Calculated properties

Within MS-PBEl, NaLaOsH$_{6}$ (#216) is found to have a calculated max. energy gap near E$_{F}$ of 2.751 eV and a calculated HOMO-LUMO gap of 2.751 eV.
the USiSe(100) surface (#139) (3.9 Å thick layer) was studied in PBEsol, where its avg. NN distance r$_{NN}$ equals 2.670 Å, its height difference between the highest and lowest nuclei in the film equals 4.098 Å and its smallest interatomic separation equals 2.459 Å.
Within r²SCAN+D3(BJ), neutral $\mathrm{V_{Ti}}$ in Hf$_{2}$ZrTi$_{2}$S$_{10}$ (#164) (45 atoms per supercell) is found to have an average outward movement of the atoms coordinating the defect site of -0.157 Å and a largest displacement magnitude among host-lattice atoms of 0.815 Å.
The (100) surface of W2IrRh (I4/mmm) (7.7 Å film) was studied in rMS-RPBEl, where its calculated energy gap equals 0.00 eV.